Computed values

r²SCAN+rVV10 run on K2NiCrSe4 (space group #70) finished: average volume per atom = 25.8 A^3/atom
r2SCAN run on CaNi3Cu2 (space group #191) finished: volume magnetization μ_0M = 0.084 T, P(E_F) = -42 %
HSE06 run on potassium hexafluoroniobate(V) (space group #132) finished: theoretical band gap E_g = 7.59 eV
r2SCAN run on Y2Cu2Bi (space group P4/mbm) finished: Drude plasma energy ħΩ_p = 3.02 eV, root-mean-square Fermi velocity = 4.24 ×10⁵ m/s, ρ·λ = 26.7 ×10⁻¹⁶ Ω m², minimum unscreened plasma frequency = 2.60 eV, ω_p,max = 3.73 eV, ρ × λ (best axis) = 15.5 ×10⁻¹⁶ Ω m²
r2SCAN run on Ba2MgZn7 (space group #115) finished: density of states at the Fermi level = 0.77 per eV per atom
r2SCAN run on Ni2PtZn (space group #139) finished: Drude plasma energy ħΩ_p = 5.17 eV, root-mean-square Fermi velocity = 3.80 ×10⁵ m/s, ρ·λ = 9.92 ×10⁻¹⁶ Ω m², minimum unscreened plasma frequency = 4.93 eV, ω_p,max = 5.62 eV, ρ × λ (best axis) = 9.89 ×10⁻¹⁶ Ω m²
r²SCAN+rVV10 run on NaPuCl5 (space group C2/c) finished: m_h* (2° from c*) = 1.0 m_e, hole effective mass at 2 degrees from the crystallographic a direction = 4.1 m_e
r2SCAN run on MnAu6In2 (space group P42/mnm) finished: ⟨q_Bader⟩(Mn) = 0.98 e, ⟨q_Bader⟩(Au) = -0.45 e, ⟨q_Bader⟩(In) = 0.86 e
r2SCAN run on Zr6FeAl2H10 (space group #190) finished: maximum ρλ over the transport axes = 63.2 ×10⁻¹⁶ Ω m²
r2SCAN run on Y3Ga3AlGe2 (space group #189) finished: principal component of the electric field gradient at the yttrium site = 4.24 ×10²¹ V/m², yttrium electric field gradient (EFG) asymmetry parameter = 0.34, principal component of the electric field gradient at the gallium site = -3.93 ×10²¹ V/m², gallium electric field gradient (EFG) asymmetry parameter = 0.03, absolute value of the nuclear quadrupole coupling constant of gallium = 16.3 MHz, maximum gallium nuclear quadrupole resonance (NQR) frequency = 8.14 MHz
r²SCAN+rVV10 run on C14H24FeKN8 (space group I4/m) finished: ⟨q_Bader⟩(K) = 0.91 e, ⟨q_Bader⟩(Fe) = 1.22 e, ⟨q_Bader⟩(C) = 0.48 e, ⟨q_Bader⟩(N) = -1.35 e, ⟨q_Bader⟩(H) = 0.08 e
r2SCAN run on Hf2TaNbGe2 (space group #71) finished: ⟨q_Bader⟩(Hf) = 1.39 e, ⟨q_Bader⟩(Ta) = 0.34 e, ⟨q_Bader⟩(Nb) = 0.38 e, ⟨q_Bader⟩(Ge) = -1.76 e
r2SCAN run on Fe2Ni3 (space group #12) finished: site-resolved magnetic moment (Fe) = 3.03 Bohr magnetons
r²SCAN shifted to the HSE06 gap run on TaO(AsO4) (space group P4/n) finished: direct absorption onset at α = 1 μm⁻¹ = 5.87 eV, theoretical absorption threshold measured from the band-gap energy = 0.49 eV, direct absorption onset at α = 10 μm⁻¹ = 6.28 eV, α_dir(589 nm) = 0.00 per μm, maximum theoretical PV efficiency for a 0.5-micrometer-thick absorber (direct absorption only) = 0.0 %
r2SCAN run on Ca3Si4 (space group #71) finished: density of states at the Fermi level = 0.47 per eV per atom
r2SCAN run on SrYAgS3 (space group C2/m) finished: principal component of the electric field gradient at the silver site = -6.61 ×10²¹ V/m², silver electric field gradient (EFG) asymmetry parameter = 0.06, principal component of the electric field gradient at the strontium site = 2.67 ×10²¹ V/m², strontium electric field gradient (EFG) asymmetry parameter = 0.17, absolute value of the nuclear quadrupole coupling constant of strontium = 19.7 MHz, maximum strontium nuclear quadrupole resonance (NQR) frequency = 3.28 MHz